Simulation summary

We ran r2SCAN on BaSrAu2Ga2 [P-3m1, no. 164] and found that its unscreened plasma energy of free electrons is 4.81 eV, its least unscreened plasma energy over polarisations is 3.32 eV, its lowest plasmon is 3.24 eV, its width of clear window above plasmon is 0.00 eV, its plasmonic quality −ε1/ε2 at 633 nm is 0.74 and its sunlight absorbed by an opaque piece is 36 %.